DFT results

Within transition-state theory on rev-vdW-DF2//r2SCAN+rVV10, the reaction [C4H9O3P]H* + Ru(EtCp)2 → [C4H9O3P]Ru(EtCp)* + EtCpH (Ru(EtCp)2 = bis(ethylcyclopentadienyl)ruthenium) at a full inhibitor layer of butylphosphonic acid (bound by BuPO3H2 → PC4H10O3* + ½ H2; 5.4 per nm²) on clean Co(0001) surface (in-plane cell area 1.47 nm², pressure of the gas 10 Pa) (remark: not checked against measurements; from a constrained structure, not a true saddle; the final products' energy is unknown; with estimated vibrations) is found to have a log10 of the net turnover frequency in s⁻¹ at 150 °C, neglecting competing reactions of -90.7, a log10 of the net turnover frequency in s⁻¹ at 250 °C, neglecting competing reactions of -73.6 and a log10 of the net turnover frequency in s⁻¹ at 350 °C, neglecting competing reactions of -62.0. Within transition-state theory on rev-vdW-DF2//r2SCAN+rVV10, the reaction Mo(PhEt)2 → Mo(PhEt)* + PhEt (Mo(PhEt)2 = bis(ethylbenzene)molybdenum) on amorphous Si₃N₄ with F and NH surface densities of 4.3 and 4.3 nm⁻², respectively (in-plane cell area 1.16 nm², pressure of the gas 10 Pa) (remark: this method missed its lab check on sticking probabilities; a lower path may exist; a structure isn't fully relaxed; an upper limit; crowded by its periodic images; from a constrained structure, not a true saddle; its edge-sharing tetrahedra may be unusually reactive; one patch of a glass that a learned potential made; the slab has a lower form; with estimated vibrations) is found to have a log10 of the net turnover frequency in s⁻¹ at 150 °C, neglecting competing reactions of -17.8, a log10 of the net turnover frequency in s⁻¹ at 250 °C, neglecting competing reactions of -15.0, a log10 of the net turnover frequency in s⁻¹ at 350 °C, neglecting competing reactions of -13.0 and a log10 of the net turnover frequency in s⁻¹ at 450 °C, neglecting competing reactions of -11.6. Within transition-state theory on r2SCAN+rVV10, the reaction MoO2Cl2 → MoO2Cl* + Cl* at a full inhibitor layer of acetic acid (bound by AcOH → C2H3O2* + ½ H2; 6.7 per nm²), less one molecule per cell, on clean Cu(111) surface (in-plane cell area 1.48 nm², pressure of the gas 10 Pa) (remark: not checked against measurements; a small barrier may precede the bound state; from a constrained structure, not a true saddle; the inhibitors move aside, over an unknown barrier; the product can fall back, so it assumes a further step that takes 1 s; the top is only an upper limit; the top may be a constrained point on the way into the layer; with estimated vibrations) is found to have a log10 of the net turnover frequency in s⁻¹ at 250 °C, neglecting competing reactions of -0.4, a log10 of the net turnover frequency in s⁻¹ at 400 °C, neglecting competing reactions of -0.7 and a log10 of the net turnover frequency in s⁻¹ at 550 °C, neglecting competing reactions of -2.8. The reaction O-H* + Hf(NMe2)4 → O-Hf(NMe2)3* + HNMe2 (Hf(NMe2)4 = tetrakis(dimethylamido)hafnium) at a full inhibitor layer of octylphosphonic acid (bound by OctPO3H2 + OH* → PC8H17O3* + H* + H2O; 5.0 per nm²), less one molecule per cell, on amorphous HfO2 with 6.7 OH per nm² (1.19 nm² cell, gas at 10 Pa) was studied in transition-state theory on ωB97M-V//r2SCAN+rVV10 (remark: not checked against measurements; from a constrained structure, not a true saddle; one patch of a glass that a learned potential made; the final products' energy is unknown; the reference layer relaxed to a lower form; with estimated vibrations), where its log10 of the net turnover frequency in s⁻¹ at 150 °C, neglecting competing reactions equals -59.2, its log10 of the net turnover frequency in s⁻¹ at 250 °C, neglecting competing reactions equals -48.9 and its log10 of the net turnover frequency in s⁻¹ at 350 °C, neglecting competing reactions equals -41.9. Within transition-state theory on optB88-vdW//r2SCAN+rVV10, the reaction O-H* + AlH3(NMe3) → O-AlH2(NMe3)* + H2 (AlH3(NMe3) = trihydrido(trimethylamine)aluminium) at a full inhibitor layer of (dimethylamino)trimethylsilane (bound by SiMe3(NMe2) + H* → SiC3H9* + C2H7N; 2.8 per nm²), less one molecule per cell, on amorphous SiO2 with 4.1 OH per nm² (1.45 nm² cell, gas at 10 Pa) (remark: not checked against measurements; one patch of a glass that a learned potential made; the slab has a lower form; with estimated vibrations) is found to have a log10 of the net turnover frequency in s⁻¹ at 150 °C, neglecting competing reactions of -2.0, a log10 of the net turnover frequency in s⁻¹ at 250 °C, neglecting competing reactions of -1.8 and a log10 of the net turnover frequency in s⁻¹ at 350 °C, neglecting competing reactions of -1.7. Within transition-state theory on optB88-vdW//r2SCAN+rVV10, the reaction O-H* + HfCl4 → O-HfCl3* + HCl at a full inhibitor layer of (dimethylamino)trimethylsilane (bound by SiMe3(NMe2) + H* → SiC3H9* + C2H7N; 2.3 per nm²), less one molecule per cell, on hydroxylated rutile-type SnO₂(110) with 4.7 μ1-OH and 4.7 μ2-OH per nm² (in-plane cell area 1.29 nm², pressure of the gas 10 Pa) (remark: not checked against measurements; an unconfirmed saddle; sensitive to the slab's thickness; with estimated vibrations) is found to have a log10 of the net turnover frequency in s⁻¹ at 150 °C, neglecting competing reactions of 3.6, a log10 of the net turnover frequency in s⁻¹ at 250 °C, neglecting competing reactions of 4.1 and a log10 of the net turnover frequency in s⁻¹ at 350 °C, neglecting competing reactions of 4.1. The reaction Hf(MeCp)2Me(OMe) → Hf(MeCp)2(OMe)* + Me* (Hf(MeCp)2Me(OMe) = methoxo(methyl)bis(methylcyclopentadienyl)hafnium) at a full inhibitor layer of aniline (bound by aniline → C6H6N* + ½ H2; 2.7 per nm²) on clean W(110) surface (in-plane cell area 1.48 nm², pressure of the gas 10 Pa) was studied in transition-state theory on r2SCAN+rVV10 (remark: not checked against measurements; a product has no bond to the surface, and might desorb; from a constrained structure, not a true saddle; its electronic state is in doubt; the product can fall back, so it assumes a further step that takes 1 s; with estimated vibrations), where its log10 of the net turnover frequency in s⁻¹ at 150 °C, neglecting competing reactions equals -41.7, its log10 of the net turnover frequency in s⁻¹ at 250 °C, neglecting competing reactions equals -37.0 and its log10 of the net turnover frequency in s⁻¹ at 350 °C, neglecting competing reactions equals -33.8. Within transition-state theory on ωB97M-V//r2SCAN+rVV10, the reaction C5H13O2Si* + H2 → C5H14O2Si + H* at a full inhibitor layer of trimethoxy(propyl)silane (bound by Si(nPr)(OMe)3 + H* → SiC5H13O2* + CH4O; 2.0 per nm²) on amorphous WO₃ surface bearing 4.1 OH groups per square nanometer, a model of the native oxide on W metal (in-plane cell area 1.46 nm², pressure of the gas 10 Pa) (remark: r2SCAN+rVV10 missed its lab check on layers' densities and losses; one patch of a glass that a learned potential made; the saddle covers only part of the step; with estimated vibrations) is found to have a log10 of the net turnover frequency in s⁻¹ at 150 °C, neglecting competing reactions of -29.0, a log10 of the net turnover frequency in s⁻¹ at 250 °C, neglecting competing reactions of -23.0, a log10 of the net turnover frequency in s⁻¹ at 350 °C, neglecting competing reactions of -18.9 and a log10 of the net turnover frequency in s⁻¹ at 450 °C, neglecting competing reactions of -16.0.